{"formula": "defect chalcopyrite cadmium gallium selenide", "case": "ε_biax = +1.5% in the (110) plane", "xc": "HSE06@PBE", "calculated band gap [eV]": 2.14, "expt.": "unstrained CdGa2Se4 (defect chalcopyrite, I-4): band gap = 2.43 eV (298 K)"}